Simulation summary

SiTeI (C2/m)
functional: HSE06+D3(BJ)
bulk modulus: 21 GPa

BeZn<sub>3</sub>Te<sub>4</sub> (P-43m, cubic)
functional: PET-MAD-S 1.6 (machine-learned potential)
bulk modulus: 49 GPa

MgSc<sub>3</sub>Ir<sub>2</sub> (P4/mmm, tetragonal)
functional: DFT-PBEsol
bulk modulus: 83 GPa

Pd<sub>8</sub>In (I4/mmm, tetragonal)
functional: DFT-PBEsol
bulk modulus: 191 GPa

ordered Ta<sub>0.5</sub>Nb<sub>2.5</sub>Cd<sub>2</sub> (Cmmm, orthorhombic)
functional: PET-MAD-S 1.6 (machine-learned potential)
bulk modulus: 105 GPa

Co<sub>6</sub>Zn<sub>2</sub>CdSi<sub>3</sub> (Cmmm, orthorhombic)
functional: SevenNet-0 (machine-learned potential)
bulk modulus: 193 GPa

Sr<sub>2</sub>ZnO<sub>3</sub> (Immm, orthorhombic)
functional: DFT-PBEsol
bulk modulus: 101 GPa

MnCuIn<sub>2</sub> (P4/mmm, tetragonal)
functional: HISS
remark: doubtful: it relaxed to a cell whose proportions differ from the given one's by over 8%
bulk modulus: 62 GPa

HfSn<sub>2</sub>SiO<sub>8</sub> (Immm, orthorhombic)
functional: MACE-MPA-0+D3(BJ) (machine-learned potential)
bulk modulus: 202 GPa

Ti<sub>4</sub>AgAu<sub>5</sub> (Cmmm, orthorhombic)
functional: MACE-MPA-0 (machine-learned potential)
bulk modulus: 142 GPa

YTi2Co2 (I4/mmm)
functional: SevenNet-0 (machine-learned potential)
remark: doubtful: it relaxed to a cell whose proportions differ from the given one's by over 8%
bulk modulus: 126 GPa

Ti2V2Mn (I4/mmm)
functional: DFT-PBEsol
bulk modulus: 166 GPa

CaCu3Ge4O12 (Im-3)
functional: DFT-HSE06
bulk modulus: 238 GPa

Ga<sub>3</sub>Al<sub>2</sub>N<sub>2</sub>Sb<sub>3</sub> (Cm, monoclinic)
functional: DFT-PBEsol
bulk modulus: 70 GPa

ordered Ga<sub>0.2</sub>Al<sub>0.8</sub>N (I4/m, tetragonal)
functional: PET-OMat-S (machine-learned potential)
bulk modulus: 264 GPa

Bi<sub>8</sub>O<sub>8</sub>Te<sub>3</sub>S (P4/mmm, tetragonal)
functional: MACE-MPA-0 (machine-learned potential)
bulk modulus: 87 GPa

ZrTiTe<sub>3</sub> (P2<sub>1</sub>/m, monoclinic)
functional: PET-OMat-S (machine-learned potential)
bulk modulus: 45 GPa

Fe5Pd7 (C2/m)
functional: DFT-PBEsol
bulk modulus: 194 GPa

FeTaNbS<sub>6</sub> (P1, triclinic)
functional: PET-OMat-S+D3(BJ) (machine-learned potential)
bulk modulus: 58 GPa

NaMg<sub>2</sub>InSe<sub>4</sub> (I-42m, tetragonal)
functional: PET-MAD-S 1.6 (machine-learned potential)
bulk modulus: 39 GPa

La<sub>4</sub>CoCl<sub>5</sub> (C2/m, monoclinic)
functional: DFT-PBEsol
bulk modulus: 12 GPa

La<sub>2</sub>Ag<sub>2</sub>O<sub>5</sub> (C2/m, monoclinic)
functional: DFT-PBEsol
bulk modulus: 111 GPa

AgSbS<sub>3</sub> (C2/m, monoclinic)
functional: PET-OMat-S (machine-learned potential)
bulk modulus: 32 GPa

Pd<sub>4</sub>Pt<sub>4</sub>Sn (I4/mmm, tetragonal)
functional: SevenNet-l3i5 (machine-learned potential)
bulk modulus: 186 GPa